First-principles data

We ran DFT-r2SCAN on Ti3ZnN (Cmcm) and found that its D_calc is 5.48 g/cm³, its ΔE vs. competing phases is -24 meV/atom, its energy of cohesion is 5.06 eV atom⁻¹ and its total density of states (TDOS) at EF is 0.66 per eV per atom.
We ran DFT-r2SCAN on HfNi3Ge2 (C2/m) and found that its percentage of the positive CTE contribution offset by negative-Grüneisen modes at room temperature (r2SCAN) is 3 % and its mean linear thermal expansion coefficient at room temperature within the full quasi-harmonic approximation (r2SCAN) is 11.0 ×10⁻⁶ K⁻¹.
We ran AMSET without the carriers' screening of phonons (r2SCAN's bands fitted to HSE06's, with spin-orbit coupling) on ZnInPS (R3m) and found that its AMSET electron drift mobility at T = 600 K is 140 cm²/(V s), its AMSET-calculated power factor (PF) at 600 K, maximised over electron concentration is 4.9 μW/(cm K²), its n-type Seebeck coefficient S (10¹⁹ cm⁻³, 600 K, AMSET) is -171 μV/K, its zT_max (n-type, 600 K, assumed κ_lat) is 0.24, its electron drift mobility along the second-best axis at T = 600 K from AMSET is 139 cm²/(V s) and its Fröhlich scattering rate for electrons in the pristine material at 600 K is 67.6 per ps.
When Mn3Co4Al (P4/mmm) is calculated with DFT-r2SCAN, the V/N is 11.4 Å³ per atom.
We ran DFT-r2SCAN on V3O7 (I4/mmm) and found that its D_calc is 3.80 g/cm³, its ΔE vs. competing phases is 5 meV/atom, its energy of cohesion is 5.92 eV atom⁻¹ and its total density of states (TDOS) at EF is 0.11 per eV per atom. In the lab, V3O7 (C2/c) shows a density of 3.46 g/cm³ (single crystal, macroscopic density).
We ran revTPSS on D022 VNi3 and found that its net magnetization is 0.00 Bohr magnetons per atom.
When CaPr2In3 (P4/mmm) is calculated with DFT-r2SCAN, the formation energy per atom is -0.61 eV atom⁻¹.
When CuInSnSe4 (Imma) is calculated with DFT-r2SCAN, the shear modulus is 26 GPa and the Young's modulus (Y) is 69 GPa.
When Ba3AsP2 (P-62m) (temperature: 300) is calculated with self-consistent phonons (a learned potential corrected by r2SCAN, on DFT's structure as the potential relaxed it when warm), the temperature above which the structure is dynamically stable by SCPH with a machine-learning potential corrected to r2SCAN is 0.0 K and the σ^A (300 K, SCPH, r2SCAN-corrected MLIP, no zero-point motion) is 0.22.
When NdZnGa3 (I4mm) is calculated with anisotropic Eliashberg theory in PBEsol, the superconducting critical temperature Tc (anisotropic Migdal–Eliashberg) is 0.0 K.
We ran HSE06, on the structure from r2SCAN+U, of the electrons alone, at long wavelengths on LuWO4 (P2/c) and found that its birefringence magnitude is 0.089 and its real part of the refractive index is 2.146.
We ran r2SCAN+rVV10 on the (110) surface plane of AgMg2InSe4 (Pmn2_1) and found that its VBM depth below vacuum is 6.00 eV.
When V12CuGe3 (Pmmm) is calculated with DFT-r2SCAN, the formation energy per atom is -0.27 eV atom⁻¹.
We ran r2SCAN+rVV10 on the (11-20) surface plane of NaLiZnS2 (P3m1) and found that its surface energy γ is 0.62 J/m^2.
We ran Boltzmann equation in r2SCAN+rVV10 on BiSb (R3m) and found that its off-diagonal share of the lattice thermal conductivity at room temperature from r2SCAN Boltzmann transport is 0.68 % and its r2SCAN+vdW average phonon linewidth-to-frequency ratio at room temperature is 1.0 %.
We ran DFT-HSE06 on krieselite (Al2GeO4F2) and found that its net magnetization is 0.00 Bohr magnetons per atom.
We ran DFT-HSE06 on AlTi2O5 (C2/m) and found that its calculated energy gap is 1.58 eV.
When Ag2TiO3 (C2/c) is calculated with Meep, on r2SCAN with the gap of HSE06, the flat-lens zone efficiency η under 365 nm illumination is 37.9 %.
We ran rev-vdW-DF2 on Ge2Te3 (P-31m) and found that its net magnetization is 0.00 Bohr magnetons per atom.
We ran r2SCAN+rVV10 on Li2ErCuBr6 (C2) and found that its formation energy per atom is -1.58 eV atom⁻¹.
We ran DFT-r2SCAN on Ti5Ir (Cmmm) and found that its D_calc is 7.36 g/cm³, its ΔE vs. competing phases is 53 meV/atom, its energy of cohesion is 5.45 eV atom⁻¹ and its total density of states (TDOS) at EF is 0.84 per eV per atom.
We ran DFT-HSE06 on ZrNb2O7 (Pa-3) and found that its maximum phonon frequency ω_max at Γ (HSE06, no NAC) is 1010 cm⁻¹, its IR intensity of the strongest mode (HSE06) is 9099 km/mol per formula unit, its summed intensity of all IR-active modes per unit volume with the HSE06 hybrid functional is 85.68 km/mol per Å³, its relative contribution of the most intense peak to the total infrared intensity at the HSE06 level is 54 % and its frequency ω of the mode with the highest IR intensity at the HSE06 level is 722 cm⁻¹.
When LaCuOTe (P4/nmm) is calculated with DFT-r2SCAN, the D_calc is 7.02 g/cm³, the ΔE vs. competing phases is 9 meV/atom and the energy of cohesion is 5.32 eV atom⁻¹.
When Fe3Pt (Fm-3m) is calculated with DFT-r2SCAN, the D_calc is 11.59 g/cm³, the ΔE vs. competing phases is 26 meV/atom, the energy of cohesion is 5.10 eV atom⁻¹ and the total density of states (TDOS) at EF is 0.58 per eV per atom.
When Cu4Zn3Ga2 (R-3m) is calculated with DFT-r2SCAN, the compression modulus is 113 GPa.
When AgSbTe (Pnma) is calculated with DFT-HSE06, the V/N is 33.6 Å³ per atom.
We ran r2SCANh on Na3Ga3Te2O12 (Ia-3d) and found that its formation energy per atom is -1.76 eV atom⁻¹.
When Ra2DyNbO6 (Fm-3m) is calculated with G₀W₀@r2SCAN, before the exciton (remark: 4f levels left out), the calculated fundamental gap from G0W0 without electron–hole interaction is 4.85 eV.
We ran optB86b-vdW on ZrW7 (P4/mmm) and found that its D_calc is 17.48 g/cm³, its ΔE vs. competing phases is 65 meV/atom and its total density of states (TDOS) at EF is 0.45 per eV per atom.
We ran DFT-r2SCAN on BaSn2O3 (C2/c) and found that its D_calc is 5.59 g/cm³, its ΔE vs. competing phases is 83 meV/atom and its energy of cohesion is 4.82 eV atom⁻¹.
When W2Si (Fddd) is calculated with r2SCAN, from the optical spectrum, the Drude plasma energy ħω_p is 3.36 eV.
When Sr2EuCu3O7 (Pmmm) is calculated with DFT-r2SCAN, the shear modulus is 59 GPa and the Young's modulus (Y) is 156 GPa.